Relaxed structures from a DFT study of interstitial Au in B4C (Cm)

They can include metastable forms and reference structures, such as a clean host or a free molecule. Learned potentials proposed many of the starting structures, and made any amorphous part.

A periodic cell (AuB252C63, charge +3), relaxed in r2SCAN with forces of up to 0.16 eV/Å left:
316
Lattice="1.4589 0 13.2618 -10.6971 -8.391 -4.4211 10.6971 -8.391 4.4211" pbc="T T T"
B -8.272 -9.27 -3.094
B -8.305 -7.469 -3.084
B -5.352 -9.764 -2.154
B -5.377 -7.016 -2.15
B -4.474 -11.188 -1.634
B -8.848 -8.357 -1.628
B -4.51 -5.594 -1.634
B -6.252 -11.188 -1.527
B -6.305 -5.594 -1.516
C -5.222 -8.394 -1.328
B -6.562 -8.358 -0.868
B -2.223 -5.603 -0.851
B -2.209 -11.188 -0.841
C -3.546 -11.188 -0.331
C -7.899 -8.38 -0.341
C -3.567 -5.597 -0.34
C -2.643 -13.989 -0.019
B -0.011 -11.188 -0.001
B -4.371 -8.391 0.003
C -2.642 -8.387 -0.019
C -2.67 -2.797 -0.009
B 0.883 -15.334 0.52
B 0.863 -12.622 0.525
B -3.498 -12.549 0.528
B -3.497 -9.827 0.528
B 0.864 -9.754 0.524
B -7.803 -9.707 0.534
B -7.875 -7.021 0.524
B -3.506 -6.956 0.528
B 0.883 -7.041 0.52
B -3.597 -4.256 0.524
B 0.909 -4.171 0.514
B 0.908 -1.423 0.515
B -1.992 -13.087 1.349
B 2.375 -12.088 1.342
B 2.375 -10.288 1.343
B -1.992 -9.289 1.349
B 2.392 -6.515 1.337
B 2.425 -4.714 1.327
B -2.086 -3.8 1.284
B -0.563 -15.858 1.436
B -1.997 -14.887 1.351
B -0.577 -12.096 1.435
B -6.335 -10.276 1.359
B -0.578 -10.28 1.435
B -4.929 -9.295 1.444
B -4.952 -7.483 1.436
B -1.997 -7.489 1.351
B -6.376 -6.494 1.35
B -0.563 -6.518 1.436
B -0.578 -4.741 1.394
B -0.578 -0.854 1.396
B 0.956 -15.342 2.272
B -3.425 -12.562 2.279
B 0.94 -12.606 2.271
B 5.31 -12.563 2.27
B -3.424 -9.813 2.28
B 0.94 -9.77 2.271
B 5.31 -9.813 2.271
B -7.773 -9.743 2.292
B -7.818 -7.015 2.273
B -3.441 -6.971 2.278
B 0.956 -7.033 2.274
B 5.32 -6.97 2.271
B -3.531 -4.24 2.271
B 1.075 -4.193 2.292
B 5.345 -4.221 2.268
B 1.074 -1.399 2.292
Au -0.712 -2.801 2.67
B -2.556 -13.988 2.796
B 1.813 -11.188 2.789
B -2.556 -8.388 2.796
B 6.187 -8.391 2.787
B 1.849 -5.627 2.794
B 0.017 -11.188 2.905
B -4.352 -8.393 2.91
B 4.392 -8.391 2.905
B 0.043 -5.613 2.902
B -2.825 -2.797 2.951
C 1.07 -13.979 3.095
C -3.301 -11.188 3.102
C 5.428 -11.188 3.089
C -7.686 -8.388 3.106
C 1.07 -8.396 3.095
C -3.346 -5.601 3.111
C 5.474 -5.591 3.093
C 1.262 -2.794 3.127
B -0.272 -13.962 3.571
B -4.636 -11.188 3.595
B 4.081 -11.188 3.562
B -9.019 -8.358 3.617
B -0.272 -8.413 3.572
B 8.474 -8.382 3.57
B -4.689 -5.612 3.588
B 4.135 -5.625 3.555
C -1.607 -13.988 4.086
C -5.984 -11.188 4.088
C 2.75 -11.188 4.087
C -1.607 -8.388 4.086
C 7.13 -8.389 4.081
C -6.023 -5.593 4.09
C 2.798 -5.605 4.081
C -2.01 -2.798 4.269
B 1.931 -13.987 4.416
C 3.664 -13.985 4.395
B -2.434 -11.188 4.423
C -0.704 -11.188 4.397
B 6.273 -11.188 4.412
B -6.807 -8.393 4.429
C -5.078 -8.392 4.398
B 1.931 -8.389 4.417
C 3.663 -8.391 4.395
B -2.469 -5.612 4.422
C -0.729 -5.595 4.372
B 6.325 -5.594 4.424
B 2.131 -2.798 4.41
C 3.778 -2.797 4.416
B 0.412 -2.782 4.732
B -1.566 -12.624 4.948
B 2.788 -12.55 4.943
B -1.566 -9.753 4.947
B 2.788 -9.826 4.944
B 7.101 -9.73 4.945
B -5.945 -6.955 4.95
B -1.569 -7.029 4.937
B 2.822 -6.964 4.945
B 7.19 -7.029 4.949
B -5.937 -9.828 4.951
B 2.891 -4.278 4.955
B -1.685 -4.148 4.981
B -0.046 -15.908 5.738
B 8.611 -10.185 5.707
B -0.047 -6.469 5.739
B -0.138 -4.624 5.685
B -0.137 -0.972 5.68
B 1.37 -14.911 5.841
B 4.284 -13.092 5.756
B -0.058 -12.088 5.764
B 5.675 -12.105 5.833
B -0.058 -10.287 5.764
B 5.675 -10.271 5.832
B -4.427 -9.296 5.765
B 4.284 -9.284 5.756
B -4.433 -7.499 5.767
B 1.369 -7.466 5.841
B 4.32 -7.49 5.771
B 1.433 -3.704 5.847
B 4.361 -3.709 5.779
B 1.438 -1.889 5.85
B 1.35 -13.088 5.851
B -3.007 -12.097 5.855
B -3.007 -10.281 5.855
B -7.38 -9.303 5.859
B 1.35 -9.289 5.851
B -7.385 -7.486 5.858
B -3.014 -6.516 5.858
B 5.745 -6.503 5.857
B -3.063 -4.714 5.888
B 5.767 -4.691 5.865
B -1.489 -12.614 6.693
B 2.861 -12.565 6.693
B -5.861 -9.815 6.698
B -1.489 -9.762 6.693
B 2.861 -9.81 6.694
B 7.166 -9.745 6.692
B -5.865 -6.968 6.696
B -1.473 -7.004 6.69
B 2.879 -6.97 6.694
B 7.257 -7.014 6.699
B -1.539 -4.171 6.723
B 2.922 -4.24 6.713
B 3.741 -13.984 7.212
B -0.617 -11.188 7.212
B -4.986 -8.393 7.214
B 3.741 -8.392 7.212
B -0.61 -5.562 7.212
B 3.772 -2.796 7.231
B 1.947 -13.992 7.324
B -2.409 -11.188 7.325
B 6.183 -11.188 7.306
B -6.778 -8.389 7.323
B 1.947 -8.384 7.324
B 10.741 -8.37 7.322
B -2.423 -5.602 7.337
B 6.345 -5.593 7.331
B 1.981 -2.796 7.354
C -1.349 -14.002 7.507
C -5.721 -11.188 7.522
C 2.988 -11.188 7.515
C -1.35 -8.375 7.508
C 7.351 -8.384 7.532
C -5.741 -5.596 7.521
C 3.01 -5.596 7.527
C -1.384 -2.797 7.532
B 1.648 -11.188 7.997
B -2.694 -8.394 7.994
B 6.008 -8.373 8.008
B 1.677 -5.626 8.038
C 0.317 -11.188 8.511
C -4.032 -8.392 8.5
C 4.674 -8.392 8.511
C 0.327 -5.582 8.499
B -0.494 -13.991 8.841
C 1.235 -13.989 8.816
B -4.849 -11.188 8.84
C -3.117 -11.188 8.816
C 5.545 -11.188 8.821
B -9.221 -8.382 8.824
C -7.492 -8.384 8.81
B -0.495 -8.385 8.841
C 1.235 -8.386 8.816
B 8.23 -8.375 8.841
C 9.97 -8.388 8.79
B -4.869 -5.594 8.838
C -3.135 -5.598 8.823
B 3.889 -5.591 8.85
C 5.619 -5.593 8.819
C 1.235 -2.797 8.827
B 3.834 -11.188 8.853
B -0.499 -2.797 8.852
B 0.375 -15.423 9.366
B -3.972 -12.623 9.361
B 0.374 -12.552 9.366
B 4.715 -12.626 9.373
B -3.972 -9.753 9.361
B 0.374 -9.825 9.367
B 4.716 -9.75 9.373
B 9.011 -9.84 9.402
B -3.992 -7.033 9.363
B 0.375 -6.953 9.367
B 4.751 -7.03 9.371
B 9.129 -6.957 9.357
B -4.001 -4.158 9.366
B 0.379 -4.232 9.374
B 4.761 -4.157 9.372
B 0.379 -1.363 9.374
B 1.887 -14.891 10.186
B 1.878 -13.091 10.187
B -2.465 -12.088 10.179
B 6.224 -12.092 10.191
B -2.466 -10.288 10.179
B 6.224 -10.285 10.191
B 1.878 -9.285 10.187
B 1.887 -7.485 10.187
B -2.485 -6.492 10.184
B 6.265 -6.486 10.188
B -2.49 -4.691 10.187
B 6.27 -4.69 10.186
B 1.892 -3.699 10.195
B 1.892 -1.895 10.195
B -1.066 -14.9 10.276
B -1.062 -13.084 10.273
B 3.283 -12.098 10.286
B -5.407 -10.276 10.271
B 3.282 -10.279 10.286
B -1.061 -9.293 10.273
B 7.635 -9.272 10.309
B -1.067 -7.477 10.277
B 7.683 -7.47 10.278
B -5.43 -6.498 10.271
B 3.312 -6.5 10.279
B 3.317 -4.683 10.28
B -1.068 -3.707 10.282
B -1.068 -1.887 10.282
B 0.45 -15.41 11.115
B 0.449 -12.565 11.114
B 4.802 -12.611 11.121
B 0.45 -9.811 11.115
B 4.802 -9.765 11.121
B 9.158 -9.815 11.145
B 0.449 -6.966 11.115
B 4.832 -7.017 11.117
B 9.225 -6.982 11.11
B 0.452 -4.22 11.123
B 4.836 -4.17 11.118
B 0.452 -1.374 11.123
B 1.324 -13.988 11.633
B 5.678 -11.188 11.636
B 1.324 -8.388 11.633
B 10.089 -8.425 11.632
B 5.712 -5.593 11.635
B 1.33 -2.797 11.643
B -0.47 -13.987 11.747
B -0.47 -8.389 11.747
B 3.919 -5.596 11.744
B 3.883 -11.188 11.752
B 8.275 -8.383 11.758
B -0.473 -2.797 11.753
C 0.587 -11.188 11.935
C 4.956 -8.389 11.941
C 0.584 -5.594 11.945
B 3.613 -13.975 12.414
B 7.969 -11.189 12.442
B 3.612 -8.4 12.414
B 8.005 -5.592 12.414
B 3.632 -2.797 12.404
C 2.274 -13.982 12.922
C 6.629 -11.188 12.924
C 2.274 -8.393 12.922
C 11.025 -8.403 12.919
C 6.666 -5.593 12.921
C 2.296 -2.797 12.93
C 3.179 -11.188 13.241
C 7.562 -8.388 13.243
B 1.476 -5.602 13.245
C 3.205 -5.601 13.232
B 5.828 -8.391 13.258
B 6.696 -9.827 13.787
B 6.705 -6.953 13.783
B 8.207 -9.293 14.608
B 8.212 -7.493 14.606
B 5.254 -13.077 14.694
B 5.255 -9.299 14.694
B 5.267 -7.488 14.692
B 5.29 -3.709 14.693
C 11.281 -8.391 16.366

A periodic cell (AuB252C63, charge +1), relaxed in r2SCAN:
316
Lattice="1.4589 0 13.2618 -10.6971 -8.391 -4.4211 10.6971 -8.391 4.4211" pbc="T T T"
B -8.272 -9.076 -3.14
B -8.355 -7.376 -3.055
B -5.314 -9.733 -2.149
B -5.377 -7.01 -2.147
B -4.465 -11.188 -1.639
B -8.909 -8.332 -1.627
B -4.503 -5.591 -1.631
B -6.211 -11.186 -1.479
B -6.296 -5.586 -1.517
C -5.219 -8.376 -1.308
B -6.577 -8.388 -0.863
B -2.232 -5.6 -0.856
B -2.198 -11.188 -0.844
C -7.926 -8.392 -0.359
C -3.536 -11.188 -0.336
C -3.562 -5.593 -0.335
B -0.033 -16.751 -0.009
C -2.642 -13.983 -0.023
B -4.367 -8.385 0.012
C -2.643 -8.394 -0.023
B -0.033 -5.625 -0.01
C -2.654 -2.797 -0.022
B 0.837 -15.304 0.522
B 0.87 -12.617 0.521
B -3.503 -12.548 0.527
B -3.503 -9.829 0.527
B 0.87 -9.76 0.521
B -7.88 -9.747 0.532
B 0.835 -7.073 0.522
B -7.875 -7.03 0.518
B -3.507 -6.952 0.531
B -3.517 -4.234 0.525
B 0.819 -4.196 0.502
B 0.821 -1.398 0.502
B -2.01 -14.876 1.345
B -1.998 -13.081 1.347
B 2.38 -12.086 1.342
B 2.38 -10.29 1.342
B -1.997 -9.295 1.347
B -2.011 -7.501 1.345
B -6.37 -6.496 1.341
B 2.43 -4.917 1.274
B -2.016 -3.697 1.349
B -2.015 -1.896 1.349
B -0.598 -15.842 1.428
B -0.574 -12.096 1.43
B -6.369 -10.285 1.362
B -0.575 -10.281 1.431
B -4.947 -9.3 1.437
B -4.95 -7.484 1.437
B 2.341 -6.613 1.368
B -0.598 -6.535 1.427
B -0.606 -4.706 1.429
B -0.605 -0.888 1.429
Au 2.496 -2.805 1.833
B 0.901 -15.313 2.281
B -3.434 -12.56 2.275
B 0.941 -12.601 2.27
B 5.323 -12.557 2.273
B -7.806 -9.761 2.286
B -3.434 -9.816 2.276
B 0.941 -9.775 2.27
B 5.324 -9.82 2.273
B 0.9 -7.064 2.281
B -7.807 -7.018 2.269
B -3.438 -6.971 2.279
B 5.32 -6.975 2.275
B 5.382 -4.252 2.271
B -3.452 -4.221 2.273
B 0.837 -4.248 2.316
B 0.843 -1.345 2.315
B -2.563 -13.982 2.793
B 1.819 -11.188 2.788
B -2.563 -8.394 2.793
B 6.194 -8.395 2.79
B 1.787 -5.654 2.792
B -2.598 -2.797 2.791
B 0.021 -11.188 2.895
B -4.357 -8.395 2.906
B 4.401 -8.401 2.904
B -0.014 -5.641 2.916
C 1.06 -13.956 3.111
C -3.305 -11.188 3.102
C 5.449 -11.188 3.099
C -7.678 -8.388 3.104
C 1.06 -8.42 3.111
C -3.31 -5.595 3.102
C 5.478 -5.608 3.113
C 0.95 -2.794 3.241
B -0.28 -13.962 3.59
B -4.645 -11.188 3.584
B 4.104 -11.188 3.573
B -9.022 -8.385 3.577
B -0.28 -8.414 3.59
B 8.465 -8.385 3.565
B -4.653 -5.594 3.574
B 4.12 -5.596 3.558
B -0.392 -2.799 3.642
C -1.619 -13.986 4.084
C -5.983 -11.188 4.094
C 2.766 -11.188 4.079
C -1.62 -8.39 4.084
C 7.135 -8.392 4.086
C -5.99 -5.594 4.08
C 2.77 -5.593 4.061
C -1.716 -2.798 4.115
B 1.944 -13.983 4.42
C 3.677 -13.984 4.392
B -2.432 -11.188 4.419
C -0.697 -11.188 4.384
B 6.311 -11.188 4.421
B -6.808 -8.39 4.423
C -5.078 -8.391 4.397
B 1.944 -8.394 4.42
C 3.677 -8.392 4.392
B -2.448 -5.6 4.428
C -0.718 -5.605 4.403
B 6.33 -5.601 4.432
C 3.708 -2.796 4.432
B 1.915 -2.796 4.501
B -1.557 -12.622 4.939
B 2.817 -12.549 4.942
B -1.557 -9.754 4.939
B 2.817 -9.828 4.942
B 7.181 -9.752 4.946
B -5.938 -6.953 4.944
B -1.57 -7.035 4.949
B 2.822 -6.955 4.938
B -5.934 -9.826 4.95
B 7.19 -7.034 4.952
B -1.587 -4.165 4.96
B 2.816 -4.238 4.953
B -0.039 -12.088 5.747
B -0.039 -10.288 5.747
B -0.053 -15.883 5.762
B 1.374 -14.897 5.849
B 1.377 -13.078 5.849
B 4.322 -13.087 5.76
B 5.736 -12.097 5.849
B 5.735 -10.279 5.849
B -4.424 -9.291 5.767
B 1.377 -9.299 5.849
B 4.323 -9.289 5.759
B -4.431 -7.492 5.763
B 1.373 -7.479 5.849
B 4.326 -7.488 5.762
B -0.053 -6.493 5.762
B -0.061 -4.691 5.77
B 4.328 -3.7 5.782
B -0.06 -0.903 5.77
B -2.995 -12.097 5.854
B -2.996 -10.279 5.854
B -7.381 -9.3 5.858
B -7.379 -7.48 5.853
B -3.01 -6.51 5.86
B 5.747 -6.502 5.858
B -3.017 -4.695 5.867
B 5.75 -4.685 5.858
B 1.37 -3.712 5.887
B 1.37 -1.882 5.888
B -1.466 -12.609 6.681
B 2.891 -12.563 6.69
B -5.863 -9.81 6.7
B -1.467 -9.766 6.681
B 2.891 -9.813 6.69
B 7.245 -9.763 6.694
B -5.863 -6.963 6.693
B -1.483 -7.017 6.693
B 2.89 -6.967 6.69
B 7.26 -7.014 6.699
B -1.496 -4.174 6.701
B 2.891 -4.223 6.706
B 3.764 -13.986 7.207
B -0.587 -11.188 7.192
B -4.987 -8.385 7.21
B 3.764 -8.39 7.207
B -0.615 -5.594 7.214
B 3.765 -2.797 7.229
B 1.971 -13.986 7.32
B -2.367 -11.188 7.305
B 6.319 -11.188 7.319
B -6.79 -8.376 7.321
B 1.971 -8.39 7.32
B 10.683 -8.344 7.337
B -2.412 -5.598 7.332
B 6.34 -5.591 7.327
B 1.974 -2.797 7.347
C -1.32 -13.979 7.504
C -5.713 -11.188 7.533
C 3.026 -11.188 7.513
C -1.321 -8.397 7.504
C 7.387 -8.39 7.522
C -5.735 -5.591 7.521
C 3.019 -5.596 7.524
C -1.359 -2.797 7.521
B -2.667 -8.35 7.949
B 1.686 -11.188 7.988
B 6.044 -8.39 7.995
B 1.675 -5.6 7.998
C 0.348 -11.188 8.493
C -3.998 -8.355 8.465
C 4.707 -8.391 8.501
C 0.336 -5.593 8.5
B -0.472 -13.983 8.833
C 1.256 -13.987 8.813
B -4.783 -11.189 8.817
C -3.062 -11.188 8.784
B 3.887 -11.188 8.84
C 5.616 -11.188 8.817
C -7.541 -8.352 8.799
B -0.473 -8.393 8.833
C 1.255 -8.389 8.813
B 8.249 -8.386 8.849
C 9.979 -8.38 8.824
B -4.863 -5.586 8.84
C -3.131 -5.591 8.82
B 3.889 -5.596 8.843
C 5.618 -5.594 8.818
B -0.489 -2.797 8.841
C 1.246 -2.797 8.825
B -3.875 -12.643 9.302
B -3.878 -9.734 9.304
B 0.39 -15.421 9.362
B 4.758 -12.624 9.365
B 0.401 -12.549 9.356
B 0.4 -9.828 9.355
B 4.758 -9.752 9.365
B 9.11 -9.82 9.381
B -3.989 -7.022 9.364
B 0.389 -6.955 9.362
B 4.759 -7.033 9.364
B 9.127 -6.951 9.37
B -3.987 -4.152 9.365
B 0.382 -4.235 9.365
B 4.763 -4.159 9.371
B 0.382 -1.36 9.364
B 1.898 -14.885 10.182
B 1.902 -13.086 10.179
B -2.421 -12.082 10.176
B 6.266 -12.089 10.188
B -2.421 -10.295 10.175
B 6.265 -10.287 10.188
B -5.272 -9.932 10.162
B 1.902 -9.29 10.178
B 1.898 -7.491 10.182
B -2.481 -6.493 10.184
B 6.266 -6.493 10.184
B -2.482 -4.691 10.185
B 6.272 -4.694 10.188
B 1.889 -3.699 10.188
B 1.889 -1.895 10.188
B -1.055 -14.89 10.266
B -1.031 -13.076 10.265
B 3.318 -12.097 10.272
B 3.317 -10.28 10.272
B -1.031 -9.3 10.265
B 7.68 -9.291 10.288
B -1.056 -7.486 10.266
B 7.686 -7.476 10.281
B -5.436 -6.472 10.277
B 3.318 -6.506 10.273
B 3.316 -4.686 10.278
B -1.062 -3.706 10.271
B -1.063 -1.889 10.271
B 0.456 -15.401 11.107
B 0.469 -12.56 11.105
B 4.83 -12.608 11.114
B 0.469 -9.816 11.105
B 4.83 -9.768 11.114
B 9.202 -9.811 11.122
B 0.456 -6.975 11.107
B 4.834 -7.022 11.114
B 9.214 -6.968 11.114
B 0.449 -4.222 11.112
B 4.834 -4.175 11.121
B 0.449 -1.372 11.112
B 1.334 -13.979 11.622
B 5.706 -11.188 11.633
B 1.334 -8.397 11.622
B 10.082 -8.391 11.635
B 5.71 -5.6 11.631
B 1.313 -2.797 11.622
B -0.46 -13.981 11.74
B 3.909 -11.188 11.744
B -0.461 -8.395 11.74
B 3.906 -5.611 11.741
B -0.475 -2.797 11.744
B 8.285 -8.387 11.753
C 0.597 -11.188 11.93
C 4.962 -8.394 11.942
C 0.57 -5.603 11.931
B 3.613 -2.796 12.349
B 3.616 -13.969 12.41
B 7.995 -11.188 12.416
B 3.616 -8.406 12.41
B 8.031 -5.637 12.369
C 2.274 -13.967 12.912
C 6.657 -11.188 12.92
C 2.274 -8.41 12.911
C 11.033 -8.392 12.921
C 6.699 -5.632 12.885
C 2.27 -2.797 12.9
C 3.189 -11.188 13.235
C 7.566 -8.395 13.241
C 3.155 -5.634 13.219
B 1.455 -11.188 13.259
B 5.834 -8.4 13.261
B 6.71 -9.833 13.786
B 6.708 -6.964 13.785
B 8.215 -9.295 14.606
B 8.216 -7.493 14.605
B 5.427 -4.059 14.575
B 5.268 -13.063 14.694
B 5.268 -9.314 14.693
B 5.261 -7.515 14.699
C 11.267 -8.382 16.352

A periodic cell (AuB252C63, charge -1), relaxed in r2SCAN:
316
Lattice="1.4589 0 13.2618 -10.6971 -8.391 -4.4211 10.6971 -8.391 4.4211" pbc="T T T"
B -8.42 -9.091 -3.108
B -8.394 -7.371 -3.065
B -5.223 -9.686 -2.077
B -5.341 -7.023 -2.137
B -4.418 -11.188 -1.644
B -8.954 -8.331 -1.596
B -4.498 -5.587 -1.635
B -6.29 -5.591 -1.521
B -6.159 -11.189 -1.4
B -6.587 -8.586 -1.355
C -5.109 -8.338 -1.281
B -2.24 -5.604 -0.853
B -2.185 -11.187 -0.832
C -7.848 -8.4 -0.446
C -3.512 -11.188 -0.312
C -3.565 -5.592 -0.328
C -2.634 -13.987 -0.003
B -4.368 -8.362 0.038
C -2.634 -8.389 -0.003
B -0.064 -5.625 -0.015
C -2.657 -2.797 -0.031
B 0.812 -15.302 0.517
B -3.495 -12.556 0.539
B 0.866 -12.615 0.52
B -3.495 -9.82 0.539
B 0.866 -9.761 0.52
B -7.851 -9.726 0.476
B -7.829 -7.072 0.46
B 0.812 -7.074 0.517
B -3.5 -6.949 0.549
B -3.519 -4.232 0.524
B 0.787 -4.191 0.493
B 0.787 -1.403 0.493
B 2.38 -12.086 1.342
B 2.379 -10.289 1.342
B -6.362 -6.501 1.327
B 2.276 -4.893 1.315
B -2.017 -3.697 1.338
B -2.017 -1.896 1.338
B -0.618 -15.849 1.428
B -2.01 -14.879 1.357
B -1.992 -13.087 1.359
B -0.575 -12.096 1.435
B -6.364 -10.28 1.354
B -0.575 -10.28 1.435
B -4.945 -9.295 1.443
B -1.992 -9.288 1.359
B -4.945 -7.478 1.45
B -2.011 -7.497 1.357
B 2.302 -6.614 1.356
B -0.618 -6.527 1.428
B -0.623 -4.709 1.423
B -0.622 -0.885 1.423
Au 2.904 -2.796 1.488
B -7.797 -7.029 2.239
B 0.872 -15.318 2.278
B -3.431 -12.565 2.284
B 0.94 -12.602 2.27
B 5.325 -12.557 2.271
B -7.806 -9.76 2.251
B -3.431 -9.811 2.284
B 0.94 -9.774 2.27
B 5.325 -9.819 2.271
B 0.871 -7.057 2.277
B -3.434 -6.967 2.289
B 5.355 -6.962 2.284
B 5.475 -4.299 2.345
B -3.444 -4.218 2.273
B 0.879 -4.226 2.269
B 0.881 -1.367 2.268
B -2.558 -13.986 2.804
B 1.817 -11.188 2.788
B -2.558 -8.39 2.804
B 6.199 -8.398 2.786
B 1.742 -5.654 2.825
B -2.568 -2.797 2.785
B 0.018 -11.188 2.9
B -4.353 -8.391 2.913
B 4.407 -8.395 2.9
B -0.027 -5.625 2.907
C 1.056 -13.957 3.107
C -3.308 -11.188 3.108
C 5.448 -11.188 3.1
C -7.673 -8.391 3.089
C 1.056 -8.418 3.107
C -3.308 -5.588 3.105
C 5.589 -5.647 3.14
B 4.11 -5.402 3.066
C 1.061 -2.796 3.095
B -0.28 -13.968 3.593
B -4.657 -11.188 3.566
B 4.103 -11.188 3.57
B -9.018 -8.392 3.552
B -0.28 -8.407 3.593
B 8.457 -8.381 3.568
B -4.655 -5.599 3.564
B -0.279 -2.796 3.579
C 2.848 -5.585 3.975
C -1.618 -13.985 4.096
C -5.992 -11.188 4.087
C 2.766 -11.188 4.076
C -1.618 -8.391 4.096
C 7.132 -8.392 4.093
C -5.991 -5.596 4.073
C -1.619 -2.797 4.075
B 1.959 -13.998 4.408
C 3.689 -13.991 4.383
B -2.443 -11.188 4.428
C -0.707 -11.188 4.396
B 6.309 -11.188 4.421
B -6.812 -8.39 4.413
C -5.079 -8.391 4.401
B 1.959 -8.378 4.408
C 3.689 -8.386 4.383
B 10.633 -8.359 4.406
B -2.448 -5.594 4.428
C -0.726 -5.601 4.394
B 1.965 -2.797 4.42
C 3.735 -2.797 4.436
B 6.33 -5.623 4.459
B 2.819 -12.555 4.936
B -5.942 -9.826 4.947
B 2.818 -9.822 4.936
B 7.178 -9.753 4.945
B -5.942 -6.953 4.94
B 2.868 -6.913 4.88
B 2.846 -4.26 4.898
B -1.568 -4.159 4.941
B -1.567 -12.623 4.952
B -1.567 -9.753 4.952
B -1.57 -7.03 4.951
B 7.197 -7.036 4.97
B 4.335 -7.484 5.748
B -0.05 -4.69 5.749
B -0.05 -0.904 5.748
B -0.049 -15.887 5.752
B 1.393 -14.917 5.82
B 1.376 -13.089 5.842
B 4.324 -13.089 5.756
B -0.049 -12.091 5.76
B -0.05 -10.285 5.76
B -7.389 -9.297 5.849
B -4.435 -9.285 5.773
B 1.377 -9.287 5.842
B 4.325 -9.286 5.756
B -7.385 -7.479 5.844
B -4.436 -7.486 5.768
B 1.393 -7.459 5.82
B -0.049 -6.489 5.751
B 1.388 -3.713 5.825
B 4.333 -3.705 5.775
B 1.388 -1.882 5.825
B -3.01 -12.098 5.862
B 5.738 -12.096 5.853
B -3.01 -10.277 5.862
B 5.738 -10.28 5.853
B -3.01 -6.502 5.86
B 5.753 -6.507 5.871
B -3.008 -4.683 5.855
B 5.752 -4.69 5.864
B -1.486 -12.61 6.698
B 2.89 -12.568 6.682
B -5.876 -9.801 6.697
B -1.486 -9.765 6.698
B 2.89 -9.807 6.682
B 7.253 -9.766 6.694
B -5.875 -6.96 6.69
B -1.48 -7.015 6.692
B 2.9 -6.956 6.66
B 7.264 -7.017 6.711
B -1.486 -4.169 6.685
B 2.891 -4.225 6.673
B 3.762 -13.993 7.194
B -0.609 -11.188 7.209
B -5.001 -8.377 7.217
B 3.763 -8.383 7.194
B -0.608 -5.59 7.2
B 3.757 -2.797 7.209
B 1.974 -13.998 7.303
B -2.414 -11.188 7.324
B 6.335 -11.188 7.322
B -6.808 -8.372 7.321
B 1.974 -8.378 7.303
B 10.671 -8.36 7.328
B -2.408 -5.589 7.322
B 6.344 -5.594 7.335
B 1.969 -2.797 7.304
C -1.341 -13.985 7.514
C -5.727 -11.188 7.511
C 3.024 -11.188 7.507
C -1.34 -8.39 7.514
C 7.389 -8.396 7.526
C -5.744 -5.589 7.523
C 3.024 -5.595 7.51
C -1.359 -2.797 7.509
B 1.681 -11.188 7.977
B -2.678 -8.37 8.004
B 6.042 -8.385 7.985
B 1.679 -5.592 7.974
C 0.346 -11.188 8.491
C 4.706 -8.389 8.494
C -4.02 -8.338 8.469
C 0.342 -5.592 8.487
B -0.47 -13.985 8.829
C 1.258 -13.992 8.801
B -4.772 -11.188 8.758
C -3.143 -11.188 8.834
B 3.888 -11.188 8.833
C 5.62 -11.188 8.814
B -0.469 -8.391 8.829
C 1.259 -8.384 8.801
B 8.249 -8.392 8.849
C 9.971 -8.384 8.815
C -7.577 -8.338 8.794
B -4.866 -5.585 8.843
C -3.127 -5.578 8.813
B 3.885 -5.595 8.834
C 5.618 -5.594 8.822
B -0.489 -2.797 8.826
C 1.241 -2.797 8.798
B 0.381 -4.233 9.348
B 0.382 -1.36 9.348
B 0.391 -15.422 9.352
B -3.917 -12.676 9.366
B 0.402 -12.551 9.351
B 4.76 -12.626 9.359
B 0.403 -9.825 9.351
B 4.76 -9.75 9.359
B 9.129 -9.826 9.362
B -3.917 -9.7 9.365
B -3.982 -7.007 9.364
B 0.392 -6.953 9.352
B 4.756 -7.032 9.361
B 9.127 -6.954 9.372
B 4.756 -4.159 9.368
B -3.987 -4.148 9.362
B 1.896 -14.885 10.174
B 1.903 -13.088 10.172
B -2.426 -12.101 10.181
B 6.267 -12.088 10.184
B -2.426 -10.275 10.179
B 6.266 -10.288 10.184
B 1.904 -9.288 10.172
B 1.896 -7.491 10.174
B -2.474 -6.481 10.172
B 6.261 -6.498 10.189
B -2.481 -4.682 10.177
B 6.262 -4.7 10.194
B 1.885 -3.697 10.171
B 1.885 -1.897 10.171
B -1.053 -14.892 10.258
B -1.028 -13.076 10.259
B 3.319 -12.097 10.265
B 3.318 -10.279 10.265
B -1.028 -9.3 10.258
B 7.689 -9.301 10.276
B -1.053 -7.484 10.258
B 7.687 -7.483 10.281
B -5.443 -6.477 10.287
B 3.312 -6.506 10.265
B 3.307 -4.688 10.27
B -1.063 -3.702 10.256
B -1.063 -1.891 10.256
B -5.283 -9.476 10.451
B 0.453 -15.401 11.098
B 0.47 -12.562 11.1
B 4.829 -12.609 11.111
B 0.47 -9.813 11.1
B 4.828 -9.766 11.111
B 9.211 -9.815 11.107
B 0.453 -6.975 11.097
B 4.822 -7.025 11.112
B 9.216 -6.97 11.114
B 0.445 -4.222 11.096
B 4.82 -4.184 11.118
B 0.444 -1.371 11.095
B 1.332 -13.979 11.614
B 5.703 -11.188 11.628
B 1.332 -8.396 11.614
B 10.089 -8.394 11.621
B 5.696 -5.608 11.638
B 1.308 -2.797 11.603
B -0.462 -13.984 11.743
B 3.907 -11.188 11.739
B -0.462 -8.392 11.743
B 8.289 -8.396 11.743
B 3.888 -5.613 11.742
B -0.479 -2.797 11.729
C 0.603 -11.188 11.922
C 4.952 -8.396 11.945
C 0.554 -5.601 11.914
B 3.609 -13.975 12.422
B 7.995 -11.188 12.409
B 3.609 -8.4 12.421
B 8.018 -5.614 12.426
B 3.605 -2.797 12.395
C 2.262 -13.963 12.908
C 6.656 -11.188 12.912
C 2.262 -8.413 12.909
C 11.039 -8.392 12.909
C 6.676 -5.647 12.89
C 2.242 -2.797 12.891
C 3.187 -11.188 13.235
C 7.57 -8.407 13.234
C 3.12 -5.647 13.215
B 1.452 -11.188 13.258
B 5.831 -8.401 13.265
B 6.71 -9.837 13.783
B 6.714 -6.978 13.785
B 8.216 -9.302 14.598
B 8.223 -7.503 14.592
B 5.271 -13.061 14.695
B 5.271 -9.315 14.695
B 5.253 -7.508 14.708
B 5.414 -4.51 14.875
C 11.251 -8.383 16.335
